[r2SCANh, of the electrons alone, at long wavelengths] alpha-PbO2-type GeO2 in No. 60: birefringence δ = 0.046, refractive index = 1.978 [lab value: GeO2 (amorphous): refractive index 1.6 (glass); GeO2 (hexagonal, P3121): size of the birefringence 0.04]
[B3LYP, of the electrons alone, at long wavelengths] rhombohedral NaNbO3 in No. 167: birefringence δ = 0.019, refractive index = 2.254
[r2SCANh, of the electrons alone, at long wavelengths] Sr3CdO4 in Pm-3m: birefringence δ = 0.000, refractive index = 2.031
[HSEsol, of the electrons alone, at long wavelengths] Ge2TeSe in Pm: birefringence δ = 0.462, refractive index = 5.049